At the r2SCAN level, SrRuIn4 (Pmma) shows an unscreened free-electron (Drude) plasma energy of 3.51 eV, a lowest principal unscreened plasma frequency of 2.57 eV, a ħω of the lowest plasmon of 12.02 eV, a total solar absorptance of an opaque surface of 45 %, a daylight transmittance of a 10 nm film of 20 % and an energy width ΔE of the hyperbolic window of 0.00 eV.
At the r2SCAN+rVV10 level, La6RhP2S3 (C2/m) shows an unscreened free-electron (Drude) plasma energy of 2.14 eV, a lowest principal unscreened plasma frequency of 1.34 eV, a ħω of the lowest plasmon of 11.86 eV, a total solar absorptance of an opaque surface of 62 %, a daylight transmittance of a 10 nm film of 55 % and an energy width ΔE of the hyperbolic window of 0.00 eV.
At the r2SCAN level, Ag7O8(NO3) (Fmm2) shows an unscreened free-electron (Drude) plasma energy of 2.28 eV, a lowest principal unscreened plasma frequency of 2.10 eV, a ħω of the lowest plasmon of 4.84 eV, a width of the transparency window above the plasmon of 0.00 eV, a total solar absorptance of an opaque surface of 62 % and a daylight transmittance of a 10 nm film of 37 %.
At the r2SCAN level, Hf2Ni9Ge (P4/mmm) shows an unscreened free-electron (Drude) plasma energy of 2.08 eV, a lowest principal unscreened plasma frequency of 1.60 eV, a ħω of the lowest plasmon of 16.04 eV, a −ε1/ε2 at 633 nm of 0.15, a total solar absorptance of an opaque surface of 39 % and a daylight transmittance of a 10 nm film of 17 %.
According to r2SCAN, Mg5Rh2ZnIn2 (P4/mbm) has an unscreened free-electron (Drude) plasma energy of 4.80 eV, a lowest principal unscreened plasma frequency of 3.52 eV, a ħω of the lowest plasmon of 12.24 eV, a −ε1/ε2 at 633 nm of 0.62, a total solar absorptance of an opaque surface of 29 % and a daylight transmittance of a 10 nm film of 25 %.
At the r2SCAN level, Ti2PtCu2AuZn2 (P-4m2) shows an unscreened free-electron (Drude) plasma energy of 3.65 eV, a ħω of the lowest plasmon of 13.77 eV, a total solar absorptance of an opaque surface of 46 %, a daylight transmittance of a 10 nm film of 29 %, an energy width ΔE of the hyperbolic window of 0.00 eV and a ⟨ε2^inter⟩ (800–2500 nm) of 30.
At the r2SCAN level, Ca5CuAu2 (Pbam) shows an unscreened free-electron (Drude) plasma energy of 2.97 eV, a lowest principal unscreened plasma frequency of 2.56 eV, a ħω of the lowest plasmon of 3.60 eV, a width of the transparency window above the plasmon of 0.00 eV, a −ε1/ε2 at 633 nm of 1.2 and a total solar absorptance of an opaque surface of 31 %.
At the r2SCAN level, Ca2FeZnN (P4/mmm) shows an unscreened free-electron (Drude) plasma energy of 3.13 eV, a lowest principal unscreened plasma frequency of 2.48 eV, a ħω of the lowest plasmon of 12.75 eV, a total solar absorptance of an opaque surface of 51 %, a daylight transmittance of a 10 nm film of 38 % and an energy width ΔE of the hyperbolic window of 0.00 eV.
At the r2SCAN level, YNiZn3 (P2_1/m) shows an unscreened free-electron (Drude) plasma energy of 4.45 eV, a lowest principal unscreened plasma frequency of 3.78 eV, a ħω of the lowest plasmon of 13.57 eV, a −ε1/ε2 at 633 nm of 0.77, a total solar absorptance of an opaque surface of 31 % and a daylight transmittance of a 10 nm film of 31 %.
At the r2SCAN+rVV10 level, Rb2MgGaSb2 (Ibam) shows an unscreened free-electron (Drude) plasma energy of 2.34 eV, a lowest principal unscreened plasma frequency of 0.08 eV, a ħω of the lowest plasmon of 0.92 eV, a threshold photon energy ħω_ib for interband absorption of 1.32 eV, a width of the transparency window above the plasmon of 0.40 eV and a total solar absorptance of an opaque surface of 64 %.
According to r2SCAN, YAg3In2 (C2/m) has an unscreened free-electron (Drude) plasma energy of 3.98 eV, a lowest principal unscreened plasma frequency of 3.05 eV, a ħω of the lowest plasmon of 10.97 eV, a −ε1/ε2 at 633 nm of 0.53, a total solar absorptance of an opaque surface of 35 % and a daylight transmittance of a 10 nm film of 26 %.
At the r2SCAN level, Sc2NSe (R-3m) shows an unscreened free-electron (Drude) plasma energy of 3.77 eV, a lowest principal unscreened plasma frequency of 2.23 eV, a ħω of the lowest plasmon of 16.32 eV, a threshold photon energy ħω_ib for interband absorption of 0.77 eV, a total solar absorptance of an opaque surface of 62 % and a daylight transmittance of a 10 nm film of 40 %.
According to r2SCAN, Hf2In3 (Fdd2) has an unscreened free-electron (Drude) plasma energy of 3.22 eV, a lowest principal unscreened plasma frequency of 2.76 eV, a ħω of the lowest plasmon of 13.26 eV, a total solar absorptance of an opaque surface of 44 %, a daylight transmittance of a 10 nm film of 21 % and an energy width ΔE of the hyperbolic window of 0.00 eV.
According to r2SCAN, Pd2AsO6 (P4_2/mnm) has an unscreened free-electron (Drude) plasma energy of 2.50 eV, a lowest principal unscreened plasma frequency of 1.71 eV, a total solar absorptance of an opaque surface of 63 %, a daylight transmittance of a 10 nm film of 56 %, an energy width ΔE of the hyperbolic window of 0.05 eV and a ⟨ε2^inter⟩ (800–2500 nm) of 14.
According to r2SCAN, Au7In2Ga2 (C2/m) has an unscreened free-electron (Drude) plasma energy of 5.68 eV, a lowest principal unscreened plasma frequency of 4.64 eV, a ħω of the lowest plasmon of 10.53 eV, a −ε1/ε2 at 633 nm of 0.86, a total solar absorptance of an opaque surface of 24 % and a daylight transmittance of a 10 nm film of 21 %.
According to r2SCAN, Ca3In4Sn (Cmcm) has an unscreened free-electron (Drude) plasma energy of 2.36 eV, a lowest principal unscreened plasma frequency of 1.91 eV, a ħω of the lowest plasmon of 11.62 eV, a total solar absorptance of an opaque surface of 43 %, a daylight transmittance of a 10 nm film of 16 % and an energy width ΔE of the hyperbolic window of 0.00 eV.
At the r2SCAN level, Pd6In2B (Fm-3m) shows an unscreened free-electron (Drude) plasma energy of 4.28 eV, a −ε1/ε2 at 633 nm of 0.65, a total solar absorptance of an opaque surface of 36 %, a daylight transmittance of a 10 nm film of 28 % and a ⟨ε2^inter⟩ (800–2500 nm) of 40.
According to r2SCAN, HfZrAsP (P6_3mc) has an unscreened free-electron (Drude) plasma energy of 3.07 eV, a lowest principal unscreened plasma frequency of 2.41 eV, a ħω of the lowest plasmon of 19.15 eV, a total solar absorptance of an opaque surface of 46 %, a daylight transmittance of a 10 nm film of 26 % and an energy width ΔE of the hyperbolic window of 0.00 eV.
According to r2SCAN, BaSrMg2In2 (P-3m1) has an unscreened free-electron (Drude) plasma energy of 2.85 eV, a lowest principal unscreened plasma frequency of 2.59 eV, a ħω of the lowest plasmon of 10.09 eV, a −ε1/ε2 at 633 nm of 0.28, a total solar absorptance of an opaque surface of 46 % and a daylight transmittance of a 10 nm film of 34 %.
At the r2SCAN level, LaOs4B4 (P4_2/n) shows an unscreened free-electron (Drude) plasma energy of 2.11 eV, a lowest principal unscreened plasma frequency of 1.96 eV, a ħω of the lowest plasmon of 17.68 eV, a total solar absorptance of an opaque surface of 52 %, a daylight transmittance of a 10 nm film of 21 % and an energy width ΔE of the hyperbolic window of 0.00 eV.
According to r2SCAN+rVV10, AuSn2GeTe4 (P2/m) has an unscreened free-electron (Drude) plasma energy of 4.21 eV, a lowest principal unscreened plasma frequency of 3.87 eV, a ħω of the lowest plasmon of 15.35 eV, a −ε1/ε2 at 633 nm of 0.31, a total solar absorptance of an opaque surface of 30 % and a daylight transmittance of a 10 nm film of 12 %.
According to r2SCAN, Ca2Cu2Zn3 (C2/m) has an unscreened free-electron (Drude) plasma energy of 5.55 eV, a lowest principal unscreened plasma frequency of 4.10 eV, a ħω of the lowest plasmon of 11.43 eV, a −ε1/ε2 at 633 nm of 1.3, a total solar absorptance of an opaque surface of 28 % and a daylight transmittance of a 10 nm film of 42 %.
According to r2SCAN, Co2Ni3Ir (Cmmm) has an unscreened free-electron (Drude) plasma energy of 5.28 eV, a lowest principal unscreened plasma frequency of 5.07 eV, a −ε1/ε2 at 633 nm of 0.33, a total solar absorptance of an opaque surface of 31 %, a daylight transmittance of a 10 nm film of 15 % and an energy width ΔE of the hyperbolic window of 0.00 eV.
At the r2SCAN+rVV10 level, Ag3SF6 (Cmc2_1) shows an unscreened free-electron (Drude) plasma energy of 1.81 eV, a lowest principal unscreened plasma frequency of 0.03 eV, a ħω of the lowest plasmon of 1.62 eV, a threshold photon energy ħω_ib for interband absorption of 3.84 eV, a width of the transparency window above the plasmon of 2.21 eV and a total solar absorptance of an opaque surface of 75 %.
At the r2SCAN level, Zr2N (P-3m1) shows an unscreened free-electron (Drude) plasma energy of 3.45 eV, a ħω of the lowest plasmon of 15.67 eV, a total solar absorptance of an opaque surface of 49 %, a daylight transmittance of a 10 nm film of 29 %, an energy width ΔE of the hyperbolic window of 0.00 eV and a ⟨ε2^inter⟩ (800–2500 nm) of 24.
At the r2SCAN level, Mg3Rh4Ge (I4/mmm) shows an unscreened free-electron (Drude) plasma energy of 5.72 eV, a lowest principal unscreened plasma frequency of 5.49 eV, a ħω of the lowest plasmon of 17.91 eV, a −ε1/ε2 at 633 nm of 0.09, a total solar absorptance of an opaque surface of 41 % and a daylight transmittance of a 10 nm film of 27 %.
According to r2SCAN+rVV10, LaPt4Bi12 (Im-3) has an unscreened free-electron (Drude) plasma energy of 3.30 eV, a ħω of the lowest plasmon of 13.45 eV, a −ε1/ε2 at 633 nm of 0.26, a total solar absorptance of an opaque surface of 35 %, a daylight transmittance of a 10 nm film of 20 % and a ⟨ε2^inter⟩ (800–2500 nm) of 50.
According to r2SCAN, Ba5In5Si (P-6m2) has an unscreened free-electron (Drude) plasma energy of 1.92 eV, a lowest principal unscreened plasma frequency of 1.63 eV, a ħω of the lowest plasmon of 9.62 eV, a total solar absorptance of an opaque surface of 47 %, a daylight transmittance of a 10 nm film of 26 % and an energy width ΔE of the hyperbolic window of 0.00 eV.
At the r2SCAN level, BaSr2In9 (R-3m) shows an unscreened free-electron (Drude) plasma energy of 4.48 eV, a ħω of the lowest plasmon of 10.75 eV, a −ε1/ε2 at 633 nm of 0.80, a total solar absorptance of an opaque surface of 26 %, a daylight transmittance of a 10 nm film of 22 % and an energy width ΔE of the hyperbolic window of 0.00 eV.
According to r2SCAN+rVV10, Bi2Te (I41/amd) has an unscreened free-electron (Drude) plasma energy of 4.21 eV, a lowest principal unscreened plasma frequency of 3.97 eV, a ħω of the lowest plasmon of 14.65 eV, a −ε1/ε2 at 633 nm of 0.36, a total solar absorptance of an opaque surface of 34 % and a daylight transmittance of a 10 nm film of 22 %.
At the r2SCAN+rVV10 level, La6BiP2Se3 (C2/m) shows an unscreened free-electron (Drude) plasma energy of 3.13 eV, a lowest principal unscreened plasma frequency of 2.56 eV, a ħω of the lowest plasmon of 1.41 eV, a width of the transparency window above the plasmon of 0.00 eV, a total solar absorptance of an opaque surface of 62 % and a daylight transmittance of a 10 nm film of 60 %.
According to r2SCAN, Mg2Ag2Au (C2/m) has an unscreened free-electron (Drude) plasma energy of 7.45 eV, a lowest principal unscreened plasma frequency of 7.00 eV, a ħω of the lowest plasmon of 8.12 eV, a −ε1/ε2 at 633 nm of 1.2, a total solar absorptance of an opaque surface of 21 % and a daylight transmittance of a 10 nm film of 29 %.